DFT results

Formula  Case  Method  Distance from Sb to Al (the 4 nearest Al) [Å]  Stretching force constant between Sb and Al (the 4 nearest Al) [eV/Å²]
AlAs (aluminum arsenide)  antimony incorporated on the arsenic sublattice (SbAs), neutral  r2SCAN  2.61  6.4